With r2SCAN+rVV10 shifted to the HSE06 gap, we obtain for CsErSiS4 in P212121 a refractive index along the a axis at 589 nm of 2.25, a real part of the refractive index for E ∥ b at 589 nm of 2.21 and a refractive index nc at 589 nm of 2.17.
Calculations on BeCl4Tl2 in P2_1/m with r2SCAN+rVV10 shifted to the HSE06 gap yield a real part of the refractive index for E ∥ b at 589 nm of 2.00, a refractive index (589 nm, nearly ⊥ bc plane) of 2.02 and a 589 nm refractive index for polarization 10° off the c-axis of 2.02.
Calculations on CdCs2F6Tl2 in C2/m with r2SCAN shifted to the HSE06 gap yield a refractive index (589 nm, nearly ⊥ bc plane) of 1.66, a real part of the refractive index for E ∥ b at 589 nm of 1.67 and a 589 nm refractive index for polarization 3° off the c-axis of 1.68.
With r2SCAN+rVV10 shifted to the HSE06 gap, we obtain for C11H12FIN4O3 in P1 a refractive index for 589 nm light polarised at an angle of 53° to the a-axis of 1.59, a RI at 589 nm (vibration direction 25° from b) of 1.90 and a 589 nm refractive index for polarization 23° off the c-axis of 1.97.
With r2SCAN+rVV10 shifted to the HSE06 gap, we obtain for C15H16O4S in P-1 a RI at 589 nm (vibration direction 54° from b) of 1.59, a refractive index for 589 nm light polarised at an angle of 35° to the a-axis of 1.86 and a 589 nm refractive index for polarization 21° off the c-axis of 1.89.
With r2SCAN shifted to the HSE06 gap, we obtain for Sr2HgIrO6 in R-3 an ordinary refractive index at 589 nm of 3.52 and a refractive index nc at 589 nm of 3.44.
Calculations on BaBiEu2Na3Sb2 in Amm2 with r2SCAN+rVV10 shifted to the HSE06 gap yield a refractive index along the a axis at 589 nm of 3.10, a real part of the refractive index for E ∥ b at 589 nm of 3.11 and a refractive index nc at 589 nm of 2.88.
Calculations on Ac2FeNpO8 in P-1 with r2SCAN+U shifted to the HSE06 gap yield a refractive index for 589 nm light polarised at an angle of 37° to the a-axis of 2.17, a 589 nm refractive index for polarization 42° off the c-axis of 2.42 and a 589 nm refractive index for polarization 52° off the c-axis of 2.44.
With r2SCAN+rVV10 shifted to the HSE06 gap, we obtain for AlBa3Sb3 in Cmce a refractive index along the a axis at 589 nm of 3.51, a real part of the refractive index for E ∥ b at 589 nm of 3.55 and a refractive index nc at 589 nm of 3.54.
With r2SCAN+U+rVV10 shifted to the HSE06 gap, we obtain for KLiMnBr6 in P312 an ordinary refractive index at 589 nm of 2.36 and a refractive index nc at 589 nm of 2.22.
Calculations on Ni7O21Sr9 in P1 with r2SCAN+U shifted to the HSE06 gap yield a refractive index for 589 nm light polarised at an angle of 11° to the a-axis of 2.34, a RI at 589 nm (vibration direction 19° from b) of 2.36 and an index of refraction at 589 nm for light polarized perpendicular to the ab-plane of 2.59.
Calculations on NH4AsO2 (ammonium metaarsenite) in P2_1/c with r2SCAN+rVV10 shifted to the HSE06 gap yield a 589 nm refractive index for polarization 38° off the c-axis of 1.73, a refractive index for 589 nm light polarised at an angle of 35° to the a-axis of 1.84 and a real part of the refractive index for E ∥ b at 589 nm of 1.85.
Calculations on Li2CdMoF8 in C2/m with r2SCAN+U shifted to the HSE06 gap yield a refractive index for 589 nm light polarised at an angle of 19° to the a-axis of 1.53, a 589 nm refractive index for polarization 20° off the c-axis of 1.59 and a real part of the refractive index for E ∥ b at 589 nm of 1.64.
With r2SCAN shifted to the HSE06 gap, we obtain for GaGeHSr in P3m1 an ordinary refractive index at 589 nm of 4.52 and a refractive index nc at 589 nm of 3.82.
With r2SCAN shifted to the HSE06 gap, we obtain for TbTm3(PO4)4 in Cm a 589 nm refractive index for polarization 41° off the c-axis of 1.72, a real part of the refractive index for E ∥ b at 589 nm of 1.72 and a refractive index for 589 nm light polarised at an angle of 49° to the a-axis of 1.80.
Calculations on BaBr6KU in P-31c with r2SCAN+U shifted to the HSE06 gap yield an ordinary refractive index at 589 nm of 1.77 and a refractive index nc at 589 nm of 1.74.
With r2SCAN+rVV10 shifted to the HSE06 gap, we obtain for BrI2Li in P1 a refractive index for 589 nm light polarised at an angle of 31° to the a-axis of 1.85, a RI at 589 nm (vibration direction 59° from b) of 2.74 and a refractive index n for 589 nm light polarised almost normal to the a–b plane of 3.83.
Calculations on RbCrSnS4 in Pm with r2SCAN+rVV10 shifted to the HSE06 gap yield an index of refraction at 589 nm for light polarized perpendicular to the ab-plane of 2.34, a real part of the refractive index for E ∥ b at 589 nm of 2.72 and a refractive index along the a axis at 589 nm of 2.75.
Calculations on BaLaMnO4 in Pnma with r2SCAN+U shifted to the HSE06 gap yield a refractive index along the a axis at 589 nm of 2.12, a real part of the refractive index for E ∥ b at 589 nm of 2.17 and a refractive index nc at 589 nm of 2.13.
Calculations on orthorhombic barium bromide in Pnma with r2SCAN+rVV10 shifted to the HSE06 gap yield a refractive index along the a axis at 589 nm of 1.91, a real part of the refractive index for E ∥ b at 589 nm of 1.91 and a refractive index nc at 589 nm of 1.92. Measurements on it find a refractive index of 1.793 (at 589 nm).
With r2SCAN+U shifted to the HSE06 gap, we obtain for Na2UF6 in P321 an ordinary refractive index at 589 nm of 1.54 and a refractive index nc at 589 nm of 1.55.
With r2SCAN shifted to the HSE06 gap, we obtain for Li2Ti2CoRhSn2 in P-4m2 an ordinary refractive index at 589 nm of 7.17 and a refractive index nc at 589 nm of 6.15.
With r2SCAN shifted to the HSE06 gap, we obtain for O12Pm5Re2 in C2/m a RI at 589 nm (vibration direction 35° from b) of 2.14, a 589 nm refractive index for polarization 20° off the c-axis of 2.17 and a refractive index for 589 nm light polarised at an angle of 33° to the a-axis of 2.31.
With r2SCAN+rVV10 shifted to the HSE06 gap, we obtain for BiMgInBr6 in P-31c an ordinary refractive index at 589 nm of 2.29 and a refractive index nc at 589 nm of 2.26.
With r2SCAN shifted to the HSE06 gap, we obtain for Ga2HgS3Se in P1 a 589 nm refractive index for polarization 54° off the c-axis of 2.66, a 589 nm refractive index for polarization 36° off the c-axis of 2.70 and a RI at 589 nm (vibration direction 42° from b) of 2.75.
Calculations on F6GaKMg in Imma with r2SCAN shifted to the HSE06 gap yield a refractive index along the a axis at 589 nm of 1.38, a real part of the refractive index for E ∥ b at 589 nm of 1.37 and a refractive index nc at 589 nm of 1.38.
With r2SCAN+rVV10 shifted to the HSE06 gap, we obtain for C16H13N3 in P-1 a refractive index for 589 nm light polarised at an angle of 22° to the a-axis of 1.59, a RI at 589 nm (vibration direction 36° from b) of 2.06 and a 589 nm refractive index for polarization 53° off the c-axis of 2.94.
Calculations on CeGaTe2 in P2_1/m with r2SCAN+rVV10 shifted to the HSE06 gap yield a 589 nm refractive index for polarization 21° off the c-axis of 4.12, a refractive index for 589 nm light polarised at an angle of 41° to the a-axis of 4.25 and a real part of the refractive index for E ∥ b at 589 nm of 5.26.
Calculations on H3KS in Pmc2_1 with r2SCAN+rVV10 shifted to the HSE06 gap yield a refractive index along the a axis at 589 nm of 1.58, a real part of the refractive index for E ∥ b at 589 nm of 1.66 and a refractive index nc at 589 nm of 1.64.
With r2SCAN shifted to the HSE06 gap, we obtain for AmCsMo2O8 in Pccm a refractive index along the a axis at 589 nm of 1.97, a real part of the refractive index for E ∥ b at 589 nm of 1.93 and a refractive index nc at 589 nm of 1.93.
Calculations on C17H15NO3 in P-1 with r2SCAN+rVV10 shifted to the HSE06 gap yield a refractive index (589 nm, nearly ⊥ bc plane) of 1.72, a RI at 589 nm (vibration direction 31° from b) of 1.96 and a 589 nm refractive index for polarization 47° off the c-axis of 2.08.
Calculations on Cs3F5OTi in I4mm with r2SCAN shifted to the HSE06 gap yield an ordinary refractive index at 589 nm of 1.55 and a refractive index nc at 589 nm of 1.65.